{"formula": "CrN", "sg": "P63/mmc", "xc": "PBE", "remark": "doubtful", "near-Fermi-level density of states (DOS, window half-width ≈ 0.2 eV) [states/eV per atom]": 0.747, "⟨v_F⟩ [10⁵ m/s]": 3.461}
{"formula": "Mo2GeO2", "case": "sheet", "xc": "AM05", "near-Fermi-level density of states (DOS, window half-width ≈ 0.2 eV) [states/eV per atom]": 1.026}